| formula | space group | case | functional | density of states within about 0.2 eV of the Fermi level [states/eV per atom] |
|---|---|---|---|---|
| TiTaGe2Si2 | C2 | (100) surface, 8.5 Å film | DFT (LDA) | 0.516 |
| Sn₃CuAu₂(101̄0) | No. 164 | 7.4 Å thick | DFT-PBE | 0.560 |